Simulation summary

Task: estimate the PET-OMAD-S (machine-learned potential) result for ZrSi2C3 (Imm2, orthorhombic) (under uniaxial strain of +3% in the [010] direction) (remark: without LO-TO splitting).
Answer: highest-frequency Γ mode without LO–TO splitting 766 cm⁻¹

Q: What does SevenNet-l3i5 (machine-learned potential) give for KAg2PO3S (Cm)?
A: The mean atomic volume is 17.1 A^3/atom.